Computed values

DFT (LDA) predicts that an ultrathin sheet of trigonal WSSe (P-3m1) (1L) (remark: doubtful: it includes the strain energy of another functional's geometry) has a cleavage energy Ecl of 0.33 J m-2.

PET-OMat-S+D3(BJ) (machine-learned potential) predicts that a sheet of Bi2Te2S (R-3m) (2 layers) has a cleavage energy Ecl of 0.37 J m-2.

PET-OMat-S+D3(BJ) (machine-learned potential) predicts that an ultrathin sheet of rhombohedral AsSbSe2Te (R3m) (3-layer) has a cleavage energy Ecl of 0.39 J m-2.

rev-vdW-DF2 predicts that an ultrathin sheet of hexagonal MoPI (P6_3mc) (1L) has a cleavage energy Ecl of 0.93 J m-2.

SevenNet-0+D3(BJ) (machine-learned potential) gives an ultrathin sheet of monoclinic Mg2ClBr3 (P2/m) (1L) a cleavage energy Ecl of 0.16 J m-2.

PET-MAD-S 1.6+D3(BJ) (machine-learned potential) gives an ultrathin sheet of rhombohedral antimony selenide (R-3m) (3-layer) a cleavage energy Ecl of 0.37 J m-2.

DFT (LDA) gives an ultrathin sheet of α-tin monoxide (2-layer) a cleavage energy Ecl of 0.56 J m-2.

rVV10 gives an ultrathin sheet of monoclinic Bi4Sb2Te9 (C2/m) (1L) a cleavage energy Ecl of 0.41 J m-2.